A dilute C solute in delta-TaN in Fm-3m was studied in r2SCAN, where its misfit volume of substitutional carbon on the nitrogen sublattice equals 0.6 Å^3.